Simulation summary

trigonal CoNiCu6 (11-20) [P3m1], 6.2 Å film
functional: GGA-PBEsol
net magnetic moment μ: 0.3 μB/atom

Mn2Co3Ge [Cmmm]
functional: vdW-DF2
net magnetic moment μ: 1.5 μB/atom

orthorhombic Cr2Te2BrI [Pmm2]
functional: r2SCAN+rVV10
net magnetic moment μ: 1.0 μB/atom

orthorhombic Co4Pt3Ni (010) [Immm], 5.6 Å film
functional: HSE
remark: doubtful: the cells may be in different spin or electronic states, so their differences needn't come from the stated change
net magnetic moment μ: 1.4 μB/atom

MnCu2In [Fm-3m], (110) surface, 6.5 Å film
functional: r2SCAN+rVV10
net magnetic moment μ: 1.0 μB/atom

cubic CrMnRuSb (110) [F-43m], 6.5 Å film
functional: r²SCAN
net magnetic moment μ: 2.0 μB/atom

orthorhombic LaCrS3 (010) [Pnma], 7.5 Å film
functional: r²SCAN
net magnetic moment μ: 0.6 μB/atom

Fe2Te [P-3m1], sheet, 2 layers
functional: DFT-LDA
net magnetic moment μ: 0.9 μB/atom

Pt3Au2, (0001) thin film, about 12 Å thick ({111} on the underlying cubic axes), with Ni for the outermost Pt
functional: PBEsol+SOC
remark: doubtful
net magnetic moment μ: 0.2 μB/atom

monoclinic Nb3VO8 [C2/m]
functional: r2SCAN-L
net magnetic moment μ: 0.2 μB/atom

monoclinic CrTe2I [C2/m]
functional: DFT-LDA
net magnetic moment μ: 0.8 μB/atom

hexagonal Fe3Pb2Ge [P-6m2]
functional: r²SCAN
net magnetic moment μ: 1.2 μB/atom

TiRh, (001) thin film, about 8 Å thick, with Au for the outermost Rh
functional: GGA-PBEsol
net magnetic moment μ: 0.1 μB/atom

tetragonal SmCoSb2 (100) [P4/nmm], 4.3 Å film
functional: r²SCAN
net magnetic moment μ: 1.8 μB/atom

monoclinic Pt2Co5Al7 [P2/m]
functional: GGA-PBEsol
net magnetic moment μ: 0.2 μB/atom

tetragonal VMo2 (001) [I4/mmm], 4.6 Å film
functional: r²SCAN
net magnetic moment μ: 0.6 μB/atom

monoclinic LiAg3Ru2O6 (010) [C2/m], 8.9 Å film
functional: DFT-LDA
net magnetic moment μ: 0.2 μB/atom

monoclinic Gd2CuPtAl8Ge4 [C2/m]
functional: HISS
net magnetic moment μ: 0.9 μB/atom

hexagonal Y3MnAl3Ge2 [P-62m]
functional: r²SCAN
net magnetic moment μ: 0.3 μB/atom

CrAl2, (001) thin film, about 12 Å thick
functional: GGA-PBEsol
net magnetic moment μ: 0.8 μB/atom

cubic TiVCoAl (110) [F-43m], 8.4 Å film
functional: r2SCAN+rVV10
remark: doubtful
net magnetic moment μ: 0.8 μB/atom

orthorhombic Cr2Pd3Pt3 [Fmmm]
functional: r²SCAN
net magnetic moment μ: 0.7 μB/atom

MnCu2Zn6 [C2/m], (100) surface, 10.5 Å film
functional: r2SCAN+rVV10
remark: not the ground state
net magnetic moment μ: 0.4 μB/atom

BaFe2Si2 [I4/mmm], (101) surface, 15.2 Å film
functional: r²SCAN
net magnetic moment μ: 0.8 μB/atom